Calculated properties

Q: What does HSE06 hybrid DFT give for tetragonal LiMnN [P4/nmm]?
A: The calculated least direct gap is 1.95 eV.

Q: What does HSE06 hybrid DFT give for monoclinic ordered Sn0.5Ge0.5F2 [C2]?
A: The calculated least direct gap is 4.69 eV.

Q: What does r2SCAN meta-GGA give for anatase HfO2 [I41/amd] (NM calculation)?
A: The calculated least direct gap is 5.27 eV.
When HfO2 (phase not stated) is measured, the smallest direct gap is 5.9 eV.

Q: What does HSE06 hybrid DFT give for Li2WO4 [P2/c]?
A: The calculated least direct gap is 4.96 eV.